HSE06 hybrid DFT gives an O atom (bonded to 1 Si at 1.64 Å and 1 Hf at 1.96 Å with an angle of 127°; 2.0 Å into the amorphous SiO2 from the SiO2/HfO2 interface nearest the channel's upper face) in a stack of HfO<sub>2</sub>/SiO<sub>2</sub> bilayer on (001)-oriented Si<sub>0.5</sub>Ge<sub>0.5</sub> epitaxially strained to the Si lattice (remark: one small model of the interface; the alloy is an ordered stand-in) an intrinsic-atomic-orbital (IAO) charge of O (ground state) of -0.84 e.
r²SCAN+rVV10 gives one N2 molecule in amorphous-phase MgAl<sub>2</sub>O<sub>4</sub> (at one cell's bottleneck, in a ring of 4 Al, 1 Mg and 5 O atoms, centred 1.09 Å from the nearest atom of the undisturbed glass, closest contact N to Mg 2.26 Å, at the transition state) (remark: a learned potential made the glass; bonds of the glass change; a lower path may be missing) a Bader charge of the molecule of -0.24 e, a bond length in the molecule of 1.126 Å, a largest displacement of an atom of the glass of 1.22 Å, a strain energy of the glass of 2.53 eV and a strain energy that stays once the gas is removed of 0.71 eV.
r2SCAN meta-GGA predicts that an interstitial Zr impurity in hydrogenated silicon nitride dielectric (amorphous SiN:H, [H] = 20 at.%) (defect charge +2, energetically preferred site of each cell, arithmetic mean over cells) (remark: the glass is a bond-switching model) has a Bader charge of Zr of 2.38 e and a net spin moment of 0.0 μB.
HSE06 hybrid DFT gives the nitrogen–tin complex (N<sub>O</sub>–Sn<sub>Ga</sub>) in monoclinic InGaZnO<sub>4</sub> [#10] (cation-ordered cell, O site with 2 Ga + 2 Zn neighbours and average bond length 2.03 Å, M = 1 μB at charge +3, M = 0 μB at charge +2) (remark: one charge is never the lowest (negative U); the pair isn't bound at some charges; such energies were too low in their lab check) a vertical emission energy if radiative (electron capture at charge +3) of 1.01 eV and a vertical photoionization energy (hole release from charge +3) of 2.01 eV.
r2SCAN meta-GGA predicts that an O atom (bonded to 4 Zn; 3.44 Å from the defect) at an O vacancy holding one H (charge -1; as H on metal; the missing O was bonded to 3 Zn; nearest metals Zn at 1.7 Å, Zn at 1.7 Å, Zn at 2.8 Å, Zn at 3.1 Å and In at 3.1 Å) in amorphous In-Zn-O with In:Zn = 1:2 (remark: not checked against measurements; a learned potential made the glass; it may ionize in a larger cell; metals trap two of the electrons, and in HSE06 such forms are almost never as stable as charge +1; includes a lasting rearrangement of the glass; without the cell's charged background, about 0.2 eV higher per unit of positive charge; with the core hole its sign may differ) has an initial-state O 1s binding-energy shift (relative to its element's mean in the defect-free film) of -0.07 eV and an initial-state O 1s binding-energy shift (relative to the same atom without the defect) of -0.12 eV.
r2SCAN meta-GGA predicts that AlAs (space group F-43m) doped with Sn to 1.4×10²¹ cm⁻³ (6.25% substitution of Al) (periodically doped with neutral impurities, r2SCAN cell parameters from before doping, excluding SOC) (remark: not checked against measurements; one dopant per cell can't show mixed charge states) has a number of free electrons per dopant of 1.
r2SCAN meta-GGA gives the 12 O atoms (those within 4 Å of the defect) at an O vacancy holding one H (charge -1; as H on metal; the missing O was bonded to 3 In; nearest metals In at 1.8 Å, In at 2.3 Å, In at 2.5 Å, Zn at 2.9 Å and Ga at 3.0 Å) in non-crystalline In–Ga–Zn oxide with [In]:[Ga]:[Zn] = 2:3:1 (remark: not checked against measurements; a learned potential made the glass; metals trap two of the electrons, and in HSE06 such forms are almost never as stable as charge +1; without the cell's charged background, about 0.2 eV higher per unit of positive charge) a mean initial-state O 1s binding-energy shift (relative to the same atoms without the defect) of 0.08 eV.
a mean-field microkinetic model on rev-vdW-DF2 (worse than guessing on published processes) predicts that thermal ALD of MoSi<sub>2</sub> by sequential MoBr<sub>4</sub>, then Si<sub>2</sub>Cl<sub>6</sub>, then H<sub>2</sub> exposures on Mo/Si-terminated tetragonal-phase MoSi<sub>2</sub>(110) (doses: 10 Pa for 2 s then 100 Pa for 10 s then 100 Pa for 10 s, with 5 s purges) (remark: this model missed its lab check; growth from the precursor alone may be false; some by-products' volatility is assumed; a dose's limit may be the assumed depth at some temperatures; near this end, the outcome rests on a by-product's vapour pressure, which is very unsure) has a highest temperature of the ALD window (scanned from 50 to 400 °C) of 400 °C.
HSE06 ΔSCF gives an O atom (bonded to 4 Al at 1.86 to 1.95 Å; 5.0 Å from the defect's centre; 5.2 Å into the amorphous Al2O3 from the interface) at an O vacancy (charge +2; 1.9 Å into the amorphous Al2O3 from the interface) in a stack of amorphous Al2O3 on bixbyite In2O3(001) (remark: atoms' shifts narrowly missed their lab check; one small model of the interface; includes a wider rearrangement of the stack) a core-level O 1s binding-energy shift (relative to the same atom without the defect) of 1.52 eV.
optB88-vdW//rev-vdW-DF2 predicts that the reaction AlH3Br* → AlH2Br* + H* on Al-terminated D023-ZrAl3(110) (remark: this method puts whole depositions too far uphill) has a reaction energy (each species adsorbed separately) of -0.28 eV.
r2SCAN meta-GGA predicts that the (111) surface of ZrN [Fm-3m] (15.9 Å slab, relaxed in the 1×1 cell, cut between atomic planes 1.32 Å apart, with N outermost on one side and Zr on the other, on the side cut with N outermost, for the outermost N atom) (remark: r2SCAN probably overstates the clean faces' magnetism) has an outward displacement from the bulk site of -0.32 Å, a lateral displacement from the bulk site of 0.00 Å, a Bader charge of -1.58 e, a shortest N-Zr distance of 2.021 Å and an atomic magnetic moment of 0.00 μB.
RPBE//r²SCAN+rVV10 gives the ligand transfer F* + Al(CH3)3 → CH3* + AlF(CH3)2, which hands CH3 to a top Zn atom (originally bonded to 5 F) on ZnF<sub>2</sub> (110) surface (1.65 nm^2 surface supercell) (remark: not checked against measurements) an energy of the most strongly bound state found (relative to the separated reactants) of -0.87 eV and a reaction energy (from the most strongly bound state found to the separated products) of 0.98 eV.
harmonic transition-state theory on r²SCAN+rVV10//rev-vdW-DF2 predicts that the reaction Ni(acac)2* → Ni(acac)* + acac* on Ni/Si-terminated NiSi(111) precovered with 5.2 Cl per nm² (1.54 nm² cell, acac: acetylacetonate) (remark: the same calculation in rev-vdW-DF2 missed its lab check on clean surfaces' barriers; the layer rearranges into a higher form than its reference, and a lower one may exist; the search may have missed a lower arrangement of the layer; a lower path may have been missed; any barrier to entering the layer is left out; the saddle is mainly another motion than the bond's breaking; may be too fast, as any rise to the separated fragments isn't counted; DFT didn't follow the whole path) has a log10 of the reaction probability per collision from the gas (300 °C, if the layer doesn't block it) of 0.0.
rev-vdW-DF2 predicts that SiHI2 adsorbed on Si-terminated C54-TiSi2(111) precovered with 5.9 I per nm² (1.36 nm² cell) (remark: the surface itself rearranges; the layer rearranges into a higher form than its reference, and a lower one may exist; the layer has a lower arrangement that the search missed) has a shortest bond from adsorbate Si to surface Si of 2.38 Å, a longest I-Si bond length within the adsorbate of 2.50 Å and a Si-H bond length within the adsorbate of 1.49 Å.
PBE0-D3(BJ)//ωB97X-D3(BJ) predicts that the gas-phase dissociative ionization e⁻ + NbCl4(SMe) → NbCl4 + SMe⁺ (rearranged) + 2 e⁻ (remark: not checked against measurements) has a thermochemical threshold energy at 0 K of 10.06 eV.
G0W0@ωB97X-D3(BJ)//ωB97X-D3(BJ) predicts that gaseous SnMe3(dmp) (name: (3-dimethylaminopropyl)trimethyltin) (remark: not checked against measurements) has a binding energy of occupied level 2 (counted from the highest, with levels of like energy grouped) of 9.4 eV, a binding energy of occupied level 3 (counted from the highest, with levels of like energy grouped) of 9.8 eV, a binding energy of occupied level 4 (counted from the highest, with levels of like energy grouped) of 12.0 eV, a binding energy of occupied level 5 (counted from the highest, with levels of like energy grouped) of 12.7 eV, a binding energy of occupied level 6 (counted from the highest, with levels of like energy grouped) of 13.1 eV and a binding energy of occupied level 7 (counted from the highest, with levels of like energy grouped) of 13.3 eV.
r²SCAN-D4//ωB97X-D3(BJ) gives the gas-phase dissociative ionization e⁻ + Hf(NH2)(NMe2)3 → Hf(NH2)(NMe2)2 + NMe2⁺ (rearranged) + 2 e⁻ (remark: not checked against measurements) a thermochemical threshold energy at 0 K of 9.79 eV.
PBEsol ΔSCF on r²SCAN+rVV10 geometries gives a Cl atom (bonded to Hf, and to Si of the surface; one of 2 alike) of intact adsorbed HfCl4 on adsorbate-free 4H-SiC(11-20) surface (surface coverage 0.93 nm⁻²) (remark: its lab check passed, but had no case like this) a core-level Cl 2p3/2 binding energy (from the vacuum level of the adsorbate-free surface, calibrated to one measured line) of 205.25 eV.
r²SCAN+rVV10 gives one Ni adatom on the Ag(111) surface biaxially compressed by 3% (remark: this method missed its lab check on metal adatoms) an adsorption energy from the free atom (negative if bound) of -2.474 eV.
ωB97M-V/SMD//B3LYP-D4 gives the second intermediate in the aqueous cleavage of the Al-N bond of Al(NH2)2(NH3)-NHAl(NH2)2(NH3) (a cluster model of AlN) by F⁻ (3 further explicit waters, etchant at 1 mol/L, a path on which the metal first binds the new group; at this point: with the bond whole and a new group other than water on the metal) a Al-N Wiberg bond order (bond to the leaving group) of 0.35, an intrinsic atomic orbital charge on the central Al of 1.38 e and an intrinsic atomic orbital charge on the leaving N of -1.02 e.
optB88-vdW//rev-vdW-DF2 predicts that Co(iPr-dad)2 adsorbed on Co/Si-terminated CoSi(100) precovered with 0.6 iPr-dad per nm² (1.56 nm² cell, iPr-dad: 1,4-diisopropyl-1,4-diazabutadiene) (remark: the same calculation in rev-vdW-DF2 missed its lab check on clean surfaces) has an adsorption energy (negative if bound) of -2.25 eV and a change in adsorption energy from the clean surface (positive if weaker) of 0.03 eV.
PBEsol ΔSCF on r²SCAN+rVV10 geometries gives a surface O atom (bonded to H and Hf, and to Hf of the adsorbate; accepting an H bond from O; 0.3 Å below the adsorbate-free surface's top heavy atom) beside intact adsorbed Hf(NMe2)4 on hydroxylated (-111) facet of m-HfO<sub>2</sub> bearing 2.3 terminal and 2.3 bridging OH groups plus 2.3 adsorbed H<sub>2</sub>O per nm² (surface coverage 0.76 nm⁻²) (remark: its lab check passed, but had no case like this; at best metastable, as a reacted form is lower; a bond of the surface opens) a core-level O 1s binding energy (from the vacuum level of the adsorbate-free surface, calibrated to one measured line) of 536.08 eV and a core-level O 1s binding-energy shift (relative to the substrate's own line) of 1.19 eV.
DFT (PBEsol) gives Si diffusion along the fcc-Rh (001) Σ5 twist grain boundary (remark: the same calculation in r2SCAN missed its lab check) a migration barrier of the pair of substitutional Si and a vacancy on Rh sites (along [310]) of 0.74 eV, a migration barrier of the pair of substitutional Si and a vacancy on Rh sites (along [-130]) of 0.72 eV, a migration barrier of the Si interstitial or interstitialcy (along [310]) of 1.62 eV and a migration barrier of the Si interstitial or interstitialcy (along [-130]) of 1.62 eV.
optB88-vdW//rev-vdW-DF2 predicts that the reaction SiH3CH3* → CH3* + SiH3* on Si-terminated MnP-type RhSi(011) (axes b < a < c) precovered with 4.4 PF3 per nm² (cell cross-section 1.58 nm^2) (remark: not checked against measurements) has a reaction energy (each species adsorbed separately) of -0.16 eV.